First-principles data

At the r²SCAN on r²SCAN+rVV10 geometries level, a surface O atom (bonded to H and Si; accepting an H bond from O, donating an H bond to O; 0.3 Å below the surface's top heavy atom; one of 5 alike) of α-quartz SiO2(10-10) with 7.6 vicinal silanols per nm² shows a ground-state Bader charge of O of -1.48 e and a Q<sub>Bader</sub> of O (final state, incl. core-hole charge) of -0.88 e. At the r²SCAN level, a missing O atom paired with S on the O site in baddeleyite-type HfO<sub>2</sub> (charge +2, on the O site with 3 Hf at 2.04 to 2.14 Å, atom: O with 4 Hf at 2.12 to 2.33 Å, 2.3 Å from the defect) shows a ground-state Bader charge of O of -1.37 e and a change in O Bader charge relative to the perfect crystal of -0.02 e. At the r²SCAN level, La on Al's site next to a vacancy of O in alpha-Al2O3 (R-3c) (charge 0, atom: O with 4 Al at 1.88 to 2.10 Å and 1 La at 2.78 Å, 2.6 Å from the defect) (remark: the vacancy's electrons may be shared out unevenly) shows a ground-state Bader charge of O of -1.67 e and a change in O Bader charge relative to the perfect crystal of 0.00 e. According to r²SCAN, Au on the Ga site in ZnGaInO<sub>4</sub> (P2/m) (Ga and Zn ordered in rows, charge 0, atom: O with 1 Ga at 2.03 Å, 2 Zn at 2.03 to 2.04 Å and 1 Au at 2.04 Å, 2.0 Å from the defect) has a ground-state Bader charge of O of -1.12 e and a change in O Bader charge relative to the perfect crystal of 0.18 e. According to r²SCAN on r²SCAN+rVV10 geometries, an O atom (bonded to C and Mo) of intact adsorbed Mo(CO)6 on (2×2)-O_fcc/Ir(111) at θ_O = 0.25 (coverage 0.98 per nm²) (remark: partly dissociated, with a bond stretched by over 18%; at best metastable, as a reacted form is lower; a bond of the surface opens) has a ground-state Bader charge of O of -1.20 e, a Q<sub>Bader</sub> of O (final state, incl. core-hole charge) of -0.75 e and an adsorbate Bader electron gain in the core-hole state (overstates charge transfer) of 0.98. At the r²SCAN on r²SCAN+rVV10 geometries level, an O atom (bonded to N, and to Ti of the surface) of intact adsorbed NO on bare TiN(100) (coverage 0.86 per nm²) shows a ground-state Bader charge of O of -0.70 e, a Q<sub>Bader</sub> of O (final state, incl. core-hole charge) of -0.51 e and an adsorbate Bader electron gain in the core-hole state (overstates charge transfer) of 0.81. According to r²SCAN, the O self-interstitial paired with Sn on the Ga site in β-Ga<sub>2</sub>O<sub>3</sub> (charge -1, on the O site with 3 Ga at 1.84 to 1.94 Å and the Ga site with 6 O at 1.94 to 2.07 Å, atom: O with 2 Ga at 1.95 to 2.00 Å, 1 Sn at 2.07 Å and 3 O at 2.36 to 2.54 Å, part of the defect) has a ground-state Bader charge of O of -1.31 e.